r2SCAN+rVV10 run on Be-doped monoclinic Hf0.5Zr0.5O2 (P21/c) with Be on 6.25% of cation sites and charge-compensating vacancies on 3.12% of O sites, fully relaxed, single Hf15Zr15Be2O62 SQS finished: mean static permittivity (at fixed strain) = 17.0, lowest principal static permittivity (at fixed strain) = 14.6, middle principal static permittivity (at fixed strain) = 17.6, highest principal static permittivity (at fixed strain) = 18.8
binary-encounter-Bethe (BEB) theory on Hartree-Fock orbitals with an ωB97M-V threshold run on gaseous Sc(SH)3, name: tris(sulfanyl)scandium (remark: not checked against measurements; Hartree-Fock's electronic state may differ from DFT's) finished: total electron-impact ionization cross section at 100 eV = 14.5 Å², total electron-impact ionization cross section at 200 eV = 10.9 Å², total electron-impact ionization cross section at 500 eV = 6.12 Å², total electron-impact ionization cross section at 1000 eV = 3.65 Å²
r²SCAN run on the Σ5 (310)[001] symmetric tilt grain boundary in rock-salt TiN (remark: not checked against measurements) finished: work of separation = 2.00 J/m²
harmonic transition-state theory on optB88-vdW//rev-vdW-DF2 run on MoO(OH)Br2* + H* -> MoOBr2* + H2O* on Mo (110) (remark: the same calculation in rev-vdW-DF2 missed its lab check on barriers; only an estimate, as no saddle converged; further bonds break past the saddle) finished: log10 of the forward rate constant in s⁻¹ (200 °C, per site at unit coverages) = -2.0, log10 of the forward rate constant in s⁻¹ (300 °C, per site at unit coverages) = 0.7, log10 of the forward rate constant in s⁻¹ (400 °C, per site at unit coverages) = 2.5, log10 of the backward rate constant in s⁻¹ (300 °C, per site at unit coverages) = 12.2
HSE run on indium gallium zinc oxide (space group R3m), O-site P, ordered configuration, O site with Ga_3Zn_1 coordination, +1 charge state, with off-site relaxation of P (remark: its small supercell probably lowers the symmetry) finished: distance from P to Zn (the nearest Zn among the neighbors of P and of its starting site) = 3.16 Å, stretching force constant between P and Zn (the nearest Zn among the neighbors of P and of its starting site) = 0.8 eV/Å²
r²SCAN run on Ga2O3 in the amorphous phase, O atom (bonded to 3 Ga; 3.80 Å from the defect) at an O vacancy holding one H (charge +1; as H on metal; the missing O was bonded to 3 Ga; nearest metals Ga at 1.7 Å, Ga at 2.5 Å, Ga at 2.6 Å, Ga at 3.6 Å and Ga at 3.6 Å) (remark: not checked against measurements; a learned potential made the glass; includes a lasting rearrangement of the glass; without the cell's charged background, about 0.2 eV higher per unit of positive charge; with the core hole its sign may differ) finished: initial-state O 1s binding-energy shift (relative to its element's mean in the defect-free film) = 0.11 eV, initial-state O 1s binding-energy shift (relative to the same atom without the defect) = -0.07 eV
rev-vdW-DF2//r2SCAN+rVV10 run on initially clean W(110) after adsorption of 10.6 O atoms per nm², 0.85 nm² supercell (remark: r2SCAN+rVV10 missed its lab check on level shifts) finished: work function = 5.79 eV, change in work function from the unmodified surface = 0.79 eV
ωB97M-V//ωB97X-D3(BJ) run on gaseous Rh(CO)3(NO), name: tricarbonyl(nitrosyl)rhodium finished: root-mean-square radius of the orbital emptied by vertical ionization = 1.8 Å
r²SCAN run on amorphous In-Ga-Zn oxide (In:Ga:Zn = 10:1:1), O atom (bonded to 4 In; 3.35 Å from the defect) at an O vacancy holding one H (charge -1; as H on metal; the missing O was bonded to 3 In; nearest metals In at 2.1 Å, In at 2.2 Å, In at 2.3 Å, In at 2.6 Å and In at 3.6 Å) (remark: such values missed their lab check; a learned potential made the glass; it may ionize in a larger cell; metals trap two of the electrons, and in HSE06 such forms are almost never as stable as charge +1) finished: quadrupole coupling C_Q of ¹⁷O = 1.07 MHz, field-gradient asymmetry η = 0.83
HSE06 on r2SCAN geometries run on amorphous 4:2:3 indium-gallium-zinc oxide, In atom (bonded to 5 O; to 6 O without the defect; 3.65 Å from the defect) at interstitial H (charge +1; as a hydroxyl; nearest metals Zn at 2.2 Å, Zn at 2.6 Å, In at 2.6 Å, In at 2.7 Å and In at 2.8 Å) (remark: such values missed their lab check, which had only other elements; a learned potential made the glass; the sign means little, as η is near 1) finished: quadrupole coupling C_Q of ¹¹⁵In = -250 MHz
r²SCAN run on Cl substituting for Si at the coincidence interface of C54 TiSi2(001) with Ru(0001), one solute atom per 0.79 nm², matched at 1:3 surface cells, rotated by 29.9°, Ru strained by 2% and 1.4%, with a the shortest axis and c the longest (remark: not checked against measurements; an idealized interface, with no sites tried inside the Ru; a lower, rearranged form isn't counted; the conductor would break within itself first) finished: free-surface segregation energy from a substitutional site in bulk TiSi2 (negative if bound) (solute on the TiSi2 fracture surface) = -2.92 eV
LDA run on polar orthorhombic (Pca21) ZrO2 with Gd on 12.5% of the cation sites and Ta on 12.5% of the cation sites, fully relaxed, single Zr24Gd4Ta4O64 SQS (remark: not checked against measurements) finished: lattice constant a = 5.226 Å, lattice constant b = 5.041 Å, lattice constant c = 5.057 Å
r2SCAN on HSE06 geometries run on beta-silicon nitride (space group P63/m), Si-site Ta, charge 0, spin 1/2, about Cs symmetry, nucleus: Si with 4 N at 1.69 to 1.74 Å, 3.04 Å from the atom with the most spin, mean of 2 alike finished: net spin on the atom (in its Voronoi cell) = 0.013 electrons
optB88-vdW//rev-vdW-DF2 run on RhCl adsorbed on the Rh(111) surface precovered with 15.9 × 10^14 Si atoms/cm², supercell area of 1.01 nm² (remark: the same calculation in rev-vdW-DF2 missed its lab check on clean surfaces) finished: formation energy (against Rh(s), HCl(g) and H2(g)) = -1.41 eV, change in adsorption energy from the clean surface (positive if weaker) = -1.53 eV
HSE run on A-type lanthanum oxide, O vacancy defect adjacent to an O vacancy defect, charge -2, spin 1, on the O site with 6 La at a mean 2.73 Å and the O site with 4 La at a mean 2.39 Å, about Cs symmetry, nucleus: La with 6 O at 2.41 to 3.05 Å, with the most spin (remark: hardly checked against measurements for such a metal; the orbital term is left out, and may be large; the isotropic part lacks core polarization) finished: isotropic ¹³⁹La hyperfine coupling a = 165 MHz, axial ¹³⁹La hyperfine coupling b (A∥ = a + 2b) = 7.48 MHz
TASK on r2SCAN geometries run on β-phase Ga2O3 (C2/m) at a doping level of 3.2×10²¹ cm⁻³ (Tl substituting for 8.33% of the Ga atoms), periodic neutral impurity centers of C1h symmetry, 6 O in the first coordination shell, pristine r2SCAN lattice vectors, non-SOC calculation (remark: not checked against measurements) finished: number of free carriers per dopant in the host's bands = 0.00
r2SCAN+rVV10//rev-vdW-DF2 run on dissociation of adsorbed Rh(CH2CHCH2)2 into adsorbed Rh(CH2CHCH2)(CH2CHCH) and an adsorbed H atom on Si-terminated MnP-type RhSi(011) (axes b < a < c) (remark: the same calculation in rev-vdW-DF2 missed its lab check) finished: activation barrier from the adsorbed reactant = 0.74 eV
binary-encounter-Bethe (BEB) theory on Hartree-Fock orbitals with an ωB97M-V threshold run on gaseous TeO2Cl, name: chlorodioxotellurium (remark: not checked against measurements) finished: total electron-impact ionization cross section at 12 eV = 0.128 Å², total electron-impact ionization cross section at 15 eV = 0.785 Å², total electron-impact ionization cross section at 20 eV = 2.71 Å², total electron-impact ionization cross section at 30 eV = 5.64 Å², total electron-impact ionization cross section at 50 eV = 8.31 Å², total electron-impact ionization cross section at 70 eV = 9.06 Å²
PBE0-D3(BJ)/SMD//B3LYP-D4 run on the aqueous reaction SiF3(SiH3) + H2O → SiF3(OH) + SiH4, undissociated molecules at 1 mol/L in pure water, no explicit solvent (remark: checked against only a few measurements) finished: Gibbs energy of reaction at 25 °C = -102.6 kJ/mol
ωB97M-V//ωB97X-D3(BJ) run on the gas-phase dissociative ionization e⁻ + GaH2Cl → GaHCl⁺ + H + 2 e⁻ (remark: not checked against measurements) finished: thermochemical threshold energy at 0 K = 10.81 eV
a collision-limit estimate on ωB97M(2)//PBE0-D3(BJ) with Lindemann falloff run on gas-phase reaction HfCp2Cl2 → HfCp2Cl + Cl (remark: not checked against measurements) finished: log10 of an upper bound on the rate constant in s⁻¹ (300 °C, in 100 Pa of N2) = -24.2
B2GP-PLYP-D3(BJ)//ωB97X-D3(BJ) run on gas-phase dissociation MePO3H2 → PO(OH)2 + CH3, parent molecule: methylphosphonic acid (remark: not checked against measurements) finished: bond dissociation energy at 0 K = 3.88 eV
RPBE ΔSCF on r2SCAN+rVV10 geometries run on adsorbate-free Co(0001), C atom (in C4H10Al; bonded to 2 H, C and Al; C-C 1.53 Å, C-Al 1.98 Å) of reacted AlEt3 (split into C4H10Al (on Co) and C2H5 (on Co)), adsorbate coverage of 1.19 per nm² (remark: not checked against measurements; other products may be lower; the hole is probably overscreened in this small cell) finished: core-level C 1s binding-energy shift (relative to C bonded to 2 H, C and Al in gaseous AlEt3, after adding the adsorbate-free surface's work function) = -0.98 eV
HSE run on zinc-blende AlAs (space group F-43m), Pd on Al's site finished: zero phonon line (electron capture at charge 0) = 1.28 eV, relaxation energy (electron capture at charge 0) = 0.16 eV, mean phonon energy (electron capture at charge 0) = 37 meV, lower bound on the Huang Rhys factor (electron capture at charge 0) = 4.5, classical barrier to nonradiative capture (electron capture at charge 0) = 1.88 eV, emission peak if radiative (electron capture at charge 0) = 1.11 eV